hydroxylated (101) face of α-cristobalite SiO2 with 4.9 OH nm⁻² present as single silanols, band of the Si-Cl stretch of Cl bonded to Si (one mode per cell) at the reacting site after the step O-H* + SiMe3Cl → O-SiMe2Cl* + CH4, in-plane cell area of 1.6 nm² | GGA-PBEsol (remark: the product may have lower forms) | average length of the stretching bonds 2.125 angstrom
hafnium dioxide (space group Pca2_1, orthorhombic), pair made of F replacing O and Ti replacing Hf, charge -1, spin 1, on the O site with 3 Hf at a mean 2.10 Å, about C1 symmetry, nucleus: Ti with 6 O at 2.16 to 2.39 Å and 1 F at 2.20 Å, part of the defect and with the most spin | r²SCAN on HSE06 geometries (remark: the electron may be partly the host's own) | Voronoi spin population of the atom 1.603 electrons